{"compound": "YAlO3 (yttrium orthoaluminate)", "space_group": "R-3c", "system": "(11-20) facet, 5.3 Å thick film", "method": "DFT (PBEsol)", "remark": "doubtful: the cells may differ in a second way, such as a distortion that only some of them made, so their differences needn't come from the stated change", "electron affinity χ [eV]": 2.1}